Compound; Symmetry; Functional; Result
orthorhombic SnGe4Si3; Amm2, #38; HSE; "calculated minimum direct energy gap 0.66 eV; calculated band gap with SOC 0.48 eV"
tetragonal barium hexafluorophosphate; P-4m2, #115; HSE06+D3; "calculated minimum direct energy gap 10.09 eV; density ρ 3.10 g/cm^3; energy relative to the most stable decomposition products 7 meV atom⁻¹"